Compound & Symmetry & System & Functional & Remark & Result \\
\hline
corundum-type indium oxide & - & under biaxial strain of +1.5% in the (11-20) plane, other dimensions fixed & PET-OMAD-S+D3(BJ) (machine-learned potential) & - & energy relative to the unstrained cell 6.127 meV/atom; mean in-plane stress, positive in tension 5.020 GPa \\
TaTe4 & P4/mcc & +1.6% uniaxial strain along [001] & DFT-HSE06 & - & energy relative to the unstrained cell 2.235 meV/atom; uniaxial stress, positive in tension 1.551 GPa \\
Sc2SbAsO6 & R3m & +1.6% biaxial strain in the (10-10) plane, other dimensions held & r2SCAN-L & - & energy relative to the unstrained cell 3.671 meV/atom; mean in-plane stress, positive in tension 2.913 GPa \\
In2NAs & P-4m2, #115 & under biaxial strain of -1.6% in the (001) plane & PET-OMAD-S (machine-learned potential) & - & energy relative to the unstrained cell 3.198 meV/atom; mean in-plane stress, positive in tension -1.142 GPa \\
Hg4Zn3Se2Te5 & R3m, #160 & under biaxial strain of +1.6% in the (11-20) plane & DFT-r2SCAN & - & energy relative to the unstrained cell 3.724 meV/atom; mean in-plane stress, positive in tension 1.213 GPa \\
Sn7Se5Te2 & R-3m & +2.25% shear strain between [11-20] and [0001] & DFT-HSE06 & - & energy relative to the unstrained cell 2.209 meV/atom; shear stress 1.094 GPa \\
herzenbergite (tin monosulfide) & - & +1% uniaxial deformation along [001] & DFT-r2SCAN & - & energy relative to the unstrained cell 0.130 meV/atom; uniaxial stress, positive in tension 0.148 GPa \\
PtS2Cl2 & C2/m, #12 & +2.4% strain along [010], no Poisson relaxation & r2SCAN+D3(BJ) & - & energy relative to the unstrained cell 4.964 meV/atom; uniaxial stress, positive in tension 3.132 GPa \\
Sc2InGaN4 & Amm2 & -3.6% uniaxial strain along [100], other dimensions held & DFT-r2SCAN & - & energy relative to the unstrained cell 15.32 meV/atom; uniaxial stress, positive in tension -9.760 GPa \\
rhombohedral barium bismuthate & - & under biaxial strain of +2.25% in the (11-20) plane, other dimensions fixed & PET-MAD-S 1.6 (machine-learned potential) & doubtful: the cells may differ in a second way, such as a distortion that only some of them made, so their differences needn't come from the stated change & energy relative to the unstrained cell 12.36 meV/atom \\
Cu4Sn & I4/m & +1.6% biaxial strain in the (001) plane & optB88-vdW & doubtful & energy relative to the unstrained cell 1.609 meV/atom \\
magnesium orthosilicate & Fd-3m, #227 & +3% uniaxial deformation along [111] & GAM & - & energy relative to the unstrained cell 8.401 meV/atom; uniaxial stress, positive in tension 9.241 GPa \\